| Crystal | System | Method | Remark | Result |
|---|---|---|---|---|
| slab model of the tetragonal Hf0.5Zr0.5O2 (001) surface (P42/nmc, free-standing, 6 cation layers) | 3.6 x 3.6 x 5.2 Å reference cell for hkl, interleaved Hf and Zr planes, top and bottom surfaces each with 2 H2O adsorbed per 26 Å² cell | LDA on r²SCAN+rVV10 geometries | the same calculation in r2SCAN+rVV10 missed its lab check; it may have no barrier to the lower form; only metastable | surface formation energy (mean of both faces, relative to the crystal and free H2O at 0 K) -0.45 J m-2; adsorption energy per H2O relative to the bare film (negative if favorable) -1.720 eV |
| a free-standing (100) film of 5 cation layers cut from cubic (Fm-3m) ZrO2 | bare, held to its symmetry | r²SCAN+rVV10 | not checked against measurements; keeps its phase only while its symmetry is held | surface formation energy (mean of both faces) 2.03 J m-2; E_rel (reference: bulk monoclinic P21/c) 791.9 meV per cation; E_rel with respect to the lowest minimum located for this film 202 meV per cation; magnitude of the vacuum-level step across the film 0.00 eV |
| M-phase (P21/c) HfO2 (-101) film with 8 layers of metal ions and vacuum on both sides | HCl coverage of 1 per 35 Å² on each side | LDA on r²SCAN+rVV10 geometries | not checked against measurements | surface formation energy (mean of both faces, relative to the crystal and free HCl at 0 K) 0.61 J m-2; excess energy over the bulk monoclinic (P21/c) polymorph and free HCl molecules at 0 K 164.4 meV per cation; adsorption energy per HCl relative to the bare film (negative if favorable) -2.395 eV |